Computed values

Compound	Space group	Theory	Result
SrPtN	No. 123	DFT-r2SCAN	smallest principal value of the plasma frequency tensor 1.81 eV; maximum plasma frequency over all directions 8.97 eV; Fermi velocity (RMS average) 8.25 10⁵ m/s; resistivity–MFP product 14.0 10⁻¹⁶ Ω m²; ρλ figure of merit along the optimum axis 5.1 10⁻¹⁶ Ω m²; highest ρλ among the transport axes 114.0 10⁻¹⁶ Ω m²
Cs2Mo3Te3	P-6m2	DFT-PBEsol	smallest principal value of the plasma frequency tensor 0.64 eV; maximum plasma frequency over all directions 3.29 eV; Fermi velocity (RMS average) 3.30 10⁵ m/s; resistivity–MFP product 50.2 10⁻¹⁶ Ω m²; ρλ figure of merit along the optimum axis 19.6 10⁻¹⁶ Ω m²; highest ρλ among the transport axes 230.8 10⁻¹⁶ Ω m²
Ba2Mo3As3	P-6m2	DFT-PBEsol	smallest principal value of the plasma frequency tensor 1.01 eV; maximum plasma frequency over all directions 2.59 eV; Fermi velocity (RMS average) 4.26 10⁵ m/s; resistivity–MFP product 74.9 10⁻¹⁶ Ω m²; ρλ figure of merit along the optimum axis 34.6 10⁻¹⁶ Ω m²; highest ρλ among the transport axes 180.2 10⁻¹⁶ Ω m²
Hf2GeP	No. 194	DFT-r2SCAN	smallest principal value of the plasma frequency tensor 2.84 eV; maximum plasma frequency over all directions 4.28 eV; Fermi velocity (RMS average) 4.43 10⁵ m/s; resistivity–MFP product 15.2 10⁻¹⁶ Ω m²; ρλ figure of merit along the optimum axis 12.2 10⁻¹⁶ Ω m²; highest ρλ among the transport axes 29.5 10⁻¹⁶ Ω m²
NaTc3O9	No. 164	DFT-PBEsol	smallest principal value of the plasma frequency tensor 5.08 eV; maximum plasma frequency over all directions 5.43 eV; Fermi velocity (RMS average) 6.95 10⁵ m/s; resistivity–MFP product 12.3 10⁻¹⁶ Ω m²; ρλ figure of merit along the optimum axis 11.7 10⁻¹⁶ Ω m²; highest ρλ among the transport axes 13.4 10⁻¹⁶ Ω m²
Ti3In4	No. 127	DFT-PBEsol	smallest principal value of the plasma frequency tensor 1.78 eV; maximum plasma frequency over all directions 2.28 eV; Fermi velocity (RMS average) 1.70 10⁵ m/s; resistivity–MFP product 25.5 10⁻¹⁶ Ω m²; ρλ figure of merit along the optimum axis 19.1 10⁻¹⁶ Ω m²; highest ρλ among the transport axes 30.5 10⁻¹⁶ Ω m²
Hf5H3	No. 166	DFT-r2SCAN	smallest principal value of the plasma frequency tensor 0.69 eV; maximum plasma frequency over all directions 4.06 eV; resistivity–MFP product 19.7 10⁻¹⁶ Ω m²; ρλ figure of merit along the optimum axis 13.3 10⁻¹⁶ Ω m²; highest ρλ among the transport axes 398.9 10⁻¹⁶ Ω m²; Fermi velocity (RMS average) 4.05 10⁵ m/s
NaLaRhH6	No. 47	DFT-PBEsol	smallest principal value of the plasma frequency tensor 1.03 eV; maximum plasma frequency over all directions 5.40 eV; Fermi velocity (RMS average) 7.81 10⁵ m/s; resistivity–MFP product 37.3 10⁻¹⁶ Ω m²; ρλ figure of merit along the optimum axis 15.2 10⁻¹⁶ Ω m²; highest ρλ among the transport axes 199.8 10⁻¹⁶ Ω m²
Ti6Ru5Cu3	P4/mmm	DFT-PBE	smallest principal value of the plasma frequency tensor 2.44 eV; maximum plasma frequency over all directions 3.35 eV; Fermi velocity (RMS average) 3.00 10⁵ m/s; resistivity–MFP product 18.1 10⁻¹⁶ Ω m²; ρλ figure of merit along the optimum axis 15.5 10⁻¹⁶ Ω m²; highest ρλ among the transport axes 27.0 10⁻¹⁶ Ω m²
K2CaCu3Sb3	No. 193	DFT-r2SCAN	smallest principal value of the plasma frequency tensor 0.25 eV; maximum plasma frequency over all directions 4.66 eV; Fermi velocity (RMS average) 7.07 10⁵ m/s; resistivity–MFP product 26.7 10⁻¹⁶ Ω m²; ρλ figure of merit along the optimum axis 17.8 10⁻¹⁶ Ω m²; spin polarization of the current (negative for minority spin) 0.0 %
YbPtGa2	No. 63	DFT-r2SCAN	smallest principal value of the plasma frequency tensor 3.78 eV; maximum plasma frequency over all directions 4.37 eV; Fermi velocity (RMS average) 3.70 10⁵ m/s; resistivity–MFP product 11.4 10⁻¹⁶ Ω m²; ρλ figure of merit along the optimum axis 10.1 10⁻¹⁶ Ω m²; highest ρλ among the transport axes 12.7 10⁻¹⁶ Ω m²
Ru3Rh3Ge8	No. 5	DFT-PBEsol	smallest principal value of the plasma frequency tensor 1.81 eV; maximum plasma frequency over all directions 2.24 eV; Fermi velocity (RMS average) 2.33 10⁵ m/s; resistivity–MFP product 31.4 10⁻¹⁶ Ω m²; ρλ figure of merit along the optimum axis 27.0 10⁻¹⁶ Ω m²; highest ρλ among the transport axes 37.3 10⁻¹⁶ Ω m²